Calculations on Cu2AuSnSe4 (I-42m, No. 121) with r2SCAN meta-GGA yield an average QTAIM atomic volume of Cu of 15.1 Å3, an average QTAIM atomic volume of Au of 26.1 Å3, an average QTAIM atomic volume of Sn of 22.1 Å3 and an average QTAIM atomic volume of Se of 27.8 Å3. With HSE06 hybrid DFT, we obtain for Rb3SrMn2F9 (P-3m1, No. 164) a computed E_g^dir of 5.15 eV. With r2SCAN meta-GGA, we obtain for LaCu6Ge2 (P4/mmm, No. 123) a 4s-projected electron count per Ge site in the occupied bands of 1.4, a band center ε_4s − E_F of occupied Ge states of -9.07 eV, a 4p-projected electron count per Ge site in the occupied bands of 3.2 and a band center ε_4p − E_F of occupied Ge states of -3.36 eV. Calculations on IrIn3F (Cmmm, No. 65) with r²SCAN+rVV10 yield an atomic volume of 26.4 Å3/atom. With r2SCAN meta-GGA, we obtain for CoPd5Se (P4/mmm, No. 123) an electric field gradient (EFG) V_zz at cobalt nuclei of -1.27 ×10²¹ V/m², an EFG asymmetry parameter η at the Co site of 0.00, a magnitude of the Co quadrupole coupling constant of 12.9 MHz, a highest NQR transition frequency for Co of 2.76 MHz, an electric field gradient (EFG) V_zz at selenium nuclei of 0.73 ×10²¹ V/m² and an EFG asymmetry parameter η at the Se site of 0.00. Calculations on PrAu3Al7 (R-3c) with r2SCAN meta-GGA yield a compression modulus of 110 GPa. Calculations on Li3SrCuN2 (I41md, No. 109) with r2SCAN meta-GGA yield an electron effective mass in the ab plane of 0.24 m0 and a c-axis electron effective mass of 43 m0. With r2SCAN meta-GGA, we obtain for La2PtGe2 (C2/m, No. 12) a DOS at E_F of 0.38 per eV per atom.